| Compound | Symmetry | System | Method | Remark | Result |
|---|---|---|---|---|---|
| As2BaFeRh | I-4m2 | - | r2SCAN + SOC | - | magnetocrystalline anisotropy K 0.13 MJ/m³; magnetic anisotropy energy (MAE) 0.088 meV per magnetic atom |
| IrRuYZr | P4mm | 193Ir Mössbauer spectroscopy | DFT (r2SCAN) | - | QS(Ir) -1.45 mm/s; EFG Vzz (Ir) -9.43 ×10²¹ V/m²; EFG asymmetry parameter η at the Ir site 0.00 |
| Sr6Au2Ga | Fmmm | - | r2SCAN+rVV10 | - | plasma energy 2.27 eV; root-mean-square Fermi velocity 3.63 ×10⁵ m/s; bulk resistivity × electron mean free path 38.8 ×10⁻¹⁶ Ω m²; lowest free-carrier plasma energy 1.63 eV; largest principal plasma frequency 3.07 eV; resistivity–mean free path product along the best axis 24.4 ×10⁻¹⁶ Ω m² |
| SiTe3Y | P-31m | - | r2SCAN+rVV10 and r2SCAN | - | polaron mass for holes 0.76 m_0 |
| Al2SY4 | C2/m | - | DFT (r2SCAN) | - | size of the S NMR quadrupolar coupling CQ 1.46 MHz; highest ν_NQR(S) 0.731 MHz |
| magnetoplumbite-type Ga12O19Sr | - | holes in the valence band | r2SCAN + SOC | - | (S²σ/τ)_max at room temperature 9.5 ×10¹⁰ W/(m K² s); (S²σ/τ)_max at T = 600 K 15 ×10¹⁰ W/(m K² s); (S²σ/τ)_max at T = 900 K 17 ×10¹⁰ W/(m K² s) |
| LaCo3B | Imma | - | r2SCAN + SOC | - | magnetocrystalline anisotropy K 0.021 MJ/m³; magnetic anisotropy energy (MAE) 0.0033 meV per magnetic atom |
| KNiScS3 | P21/m | - | r2SCAN shifted to the HSE06 gap | - | α_dir(589 nm) 27 per μm |
| Hf3TiO8 | P-1 | interstitial H | DD-RSH-CAM | - | zero-phonon line for hole capture in charge state 0 3.96 eV; luminescence peak if a centre of charge 0 captures a hole radiatively 2.77 eV |
| Ba2InNi2 | C2/m | - | r2SCAN+rVV10 | - | plasma energy 2.73 eV; root-mean-square Fermi velocity 3.56 ×10⁵ m/s; bulk resistivity × electron mean free path 25.8 ×10⁻¹⁶ Ω m²; lowest free-carrier plasma energy 1.49 eV; largest principal plasma frequency 3.35 eV; resistivity–mean free path product along the best axis 18.9 ×10⁻¹⁶ Ω m² |
| ScSnZn2 | P4/mmm | neutral tin vacancy, Sn-rich | DFT (r2SCAN) | ends as Zn on Sn's site beside a vacancy of Zn | ΔEf 1.37 eV |
| Al2As4Ca3 | C2/c | aluminum-on-arsenic antisite, 8f lattice site located at 0.11, 0.33, 0.48 | r2SCAN with HSE06 band edges | - | no. of unpaired electrons for defect charge 0 2 |
| BiCsF6 | R-3 | zirconium-for-bismuth substitution, under the most favorable growth conditions for the defect | r2SCAN with HSE06 band edges | - | E_form at the VBM (q = 0) 2.18 eV |
| BaCa2Zn | P4mm | - | DFT (r2SCAN) | - | EFG Vzz (Zn) 0.24 ×10²¹ V/m²; EFG asymmetry parameter η at the Zn site 0.00 |
| Pd(001) on LiAlO2(100) (γ-LiAlO2 structure) | - | - | r2SCAN+rVV10 | this method failed a lab check: a work of adhesion's change between two substrates | work of interfacial separation per unit area 1.10 J m-2; Wad (capped at 2γ_metal) 1.10 J m-2; equilibrium contact angle 118 deg |
| AlN | Fm-3m | native aluminum interstitial | hybrid DFT (HSE06) | - | E(2-/1-) - E_VBM 5.79 eV; E_CBM - E(2-/1-) 0.27 eV; E(3-/2-) - E_VBM 5.84 eV; E_CBM - E(3-/2-) 0.22 eV |
| FeScZr2 | Immm | - | r2SCAN + SOC | - | orbital moment per Zr atom (M ∥ c) -0.011 μB; orbital moment per Fe atom (M ∥ c) 0.033 μB; Zr orbital moment for magnetization along the b axis -0.007 μB |
| FNPu | P4/nmm | - | DFT (r2SCAN) | - | per-atom electron population of the occupied Pu(6d) states 1.4; VBM-referenced center of mass of the occupied Pu 6d partial DOS -3.95 eV; per-atom electron population of the occupied Pu(5f) states 4.9; VBM-referenced center of mass of the occupied Pu 5f partial DOS -1.45 eV; per-atom electron population of the occupied N(2p) states 3.7; VBM-referenced center of mass of the occupied N 2p partial DOS -2.85 eV |
| AuCo2Ta | P4/mmm | - | r2SCAN + SOC | - | magnetocrystalline anisotropy K -3.08 MJ/m³; magnetic anisotropy energy (MAE) -0.53 meV per magnetic atom |
| Er3Os | Pnma | - | DFT (r2SCAN) | - | EFG Vzz (Os) 13.7 ×10²¹ V/m²; EFG asymmetry parameter η at the Os site 0.19; size of the Os NMR quadrupolar coupling CQ 284 MHz; highest ν_NQR(Os) 143 MHz |
| CrMgNO | P4/mmm | - | r2SCAN + SOC | - | magnetocrystalline anisotropy K 0.11 MJ/m³; magnetic anisotropy energy (MAE) 0.025 meV per magnetic atom |
| AlPdTi2 | P4/mmm | - | DFT (r2SCAN) | - | AFM ordering temperature (TN) 146 K; Curie–Weiss θ 250 K |
| InLa2O6Sc | P21/c | holes in the valence band | HSE06 + SOC | - | maximum power factor divided by relaxation time at room temperature with a Seebeck coefficient magnitude of at least 100 μV/K 8.5 ×10¹⁰ W/(m K² s) |
| beta-AgVO3 | Cm | Mo on V's site, site 2a at 0.42 0 0.64, in equilibrium with the phases into which the crystal would decompose | r2SCAN with HSE06 band edges | - | midgap formation energy 0.17 eV |